Calculated properties

We ran HSE06+D3(BJ) on C6H12N2S4 in P-1, triclinic and found that its calculated lowest direct bandgap is 1.428 eV. We ran MVS on Ni7Mo in P-6m2, hexagonal (-1% biaxial strain in the (0001) plane) and found that its DOS within ~0.2 eV of E_F is 1.068 states/eV per atom.